{"formula": "CH2CHCC_ads on ruthenium (10-15)", "xc": "optB88-vdW//rev-vdW-DF2", "remark": "the same calculation in rev-vdW-DF2 missed its lab check", "E_f (vs. CH4(g), H2(g)) [eV]": 3.00}
{"formula": "N_O in low-density a-InGaZnO4 (5.53 g/cm³)", "case": "oxygen position formerly bound to zinc (1.96 Å) and indium (2.05, 2.07 Å), electron chemical potential at the CBM, atomic references ½N2 and ½O2", "xc": "HISS", "remark": "a learned potential made the glass; not checked against measurements, and a related check on crystals missed; one site in one model", "formation energy in charge state -1 [eV]": 3.64}
{"formula": "Mo(C2H5)F4_ads on molybdenum (110)", "xc": "optB88-vdW//rev-vdW-DF2", "remark": "the same calculation in rev-vdW-DF2 missed its lab check; some starts fell apart, so it may be short-lived", "ΔE_form (ref. Mo(s), CH4(g), HF(g), H2(g)) [eV]": -3.17}